Calculated properties

[r²SCAN] YTaO4 (P21/c): density ρ = 7.44 g/cc [measured: YTaO4 (phase not stated): density = 7.5 g/cm³ (Nb-activated phosphor)]
[r²SCAN+rVV10] Ba2Sr3As3 (P63/mcm): density ρ = 4.65 g/cc
[r²SCAN] ScCo₅ (P6/mmm, #191): density ρ = 7.26 g/cc
[r²SCAN] Sc₅In₃ (P6₃/mcm, #193): density ρ = 4.95 g/cc